| Compound | Space group | Theory | Volume [Å³/atom] |
|---|---|---|---|
| Ga2Sr3O6 | R-3m | r²SCAN | 16.2 |
| ReCa4N4 | P-1 | r²SCAN | 15.3 |